compound & case & theory & remark & quadrupole interaction constant C_Q of the ⁷¹Ga nucleus [MHz] \\
\hline
amorphous InGaZnO4 & Ga atom (bonded to 4 O; 3.95 Å from the defect) at an O vacancy holding two H (charge 0; as two H on metals; the missing O was bonded to 1 Ga and 2 Zn; nearest metals Zn at 1.5 Å, Zn at 2.7 Å, Zn at 2.8 Å, Zn at 3.5 Å and Ga at 3.5 Å) & LAK on r²SCAN geometries & such values missed their lab check; a learned potential made the glass; the structure isn't a minimum in HSE06; includes a lasting rearrangement of the glass & -14.9 \\